Computed values

1. rock-salt BaPo(100): G0W0 from r²SCAN, with the vacuum from r²SCAN ionisation energy by G0W0 5.30 eV, electron affinity by G0W0 2.55 eV
2. MgHgSeS (R3m), interstitial H: r²SCAN+rVV10 (remark: may include the filling of a band) binding energy of one added H atom -1.44 eV
3. ScAl53N54 (R3): DFT-HSE06 calculated band gap 5.6 eV
4. ordered Ba0.25Ca1.75Hf3O8 (Cm): DFT-r2SCAN calculated band gap 4.7 eV